Crystal  Symmetry  Case  Method  Remark  Result
the gas-phase reaction cyclo[C(CH3)CH2CH2CH2CH2CH] → cyclo[C(CH3)CHCH2CH2CHCH] + H2  -  -  transition-state theory on PBE0-D3(BJ) with Lindemann falloff  the same calculation in ωB97M-V missed its lab check on main-group rates  log10 of the rate constant in s⁻¹ (300 °C, in 100 Pa of N2) -9.8
3C-SiC  F-43m  Te on C's site, charge +2, no free-carrier scattering, 1e20 defects/cm³  PBEsol (partly with r²SCAN force constants) + T-matrix and Boltzmann transport  the same calculation in r2SCAN missed its lab check on dopants that give free carriers; the defect's scattering is probably a little low; may not be converged in the phonon mesh  reduction of the lattice thermal conductivity at 300 K 66 %; added thermal resistivity at 300 K 4.1 m K/kW
amorphous In-Zn-O with In:Zn = 5:1  -  O atom (bonded to 3 In and 1 Zn; 2.29 Å from the defect) at interstitial H (charge -1; as H on metal; nearest metals In at 1.9 Å, In at 2.0 Å, In at 2.2 Å, In at 3.2 Å and Zn at 3.3 Å)  HSE06 on r²SCAN geometries  such values missed their lab check; a learned potential made the glass; usually not the lowest form at this charge  quadrupole coupling C_Q of ¹⁷O 1.77 MHz
amorphous Ga2O3  -  O atom (bonded to 3 Ga; 3.75 Å from the defect) at an O vacancy holding one H (charge -1; as H on metal; the missing O was bonded to 3 Ga; nearest metals Ga at 1.7 Å, Ga at 1.9 Å, Ga at 2.2 Å, Ga at 2.7 Å and Ga at 3.2 Å)  LAK on r²SCAN geometries  such values missed their lab check; a learned potential made the glass; metals trap two of the electrons, and in HSE06 such forms are almost never as stable as charge +1  quadrupole coupling C_Q of ¹⁷O 3.24 MHz
nitrogen incorporated in place of oxygen in an amorphous In-Ga-O network (In-to-Ga ratio of 1 to 2)  -  on the site of a host O formerly bound to Ga (1.88 Å), Ga (1.94 Å), Ga (2.03 Å) and Ga (2.07 Å)  HSE06 (relaxed in HSE06)  a learned potential made the glass; not checked against measurements, and a related check on crystals missed; one site in one model  transition level below conduction band (+1/0) 0.82 eV; transition level below conduction band (0/-1) 1.31 eV; transition level above valence band (+1/-1) 2.02 eV; transition level above valence band (+1/0) 2.27 eV; transition level above valence band (0/-1) 1.78 eV
O vacancy with Mg in place of Hf beside it near the interface of amorphous HfO2 on amorphous In2O3  -  0.0 Å into the a-HfO2 from interface 1  HSE06 hybrid DFT  one site in one model  net spin moment (charge state +2) 0.00 μB
CH2 on the Mo/Si-terminated (110) surface of tetragonal MoSi2  -  -  optB88-vdW//rev-vdW-DF2  the same calculation in rev-vdW-DF2 missed its lab check  formation energy (against CH4(g) and H2(g)) 0.62 eV
a bilayer of H-WSTe (Te-W-S from the bottom) on WSe2 in AbA BcB stacking  -  sites lettered from the bottom, anions in capitals, strained to a common lattice  rev-vdW-DF2  not checked against measurements  electrostatic potential step (vacuum above minus below) -1336.1 mV; interlayer shear mode of rigid layers 13.1 cm-1; interlayer breathing mode of rigid layers 24.8 cm-1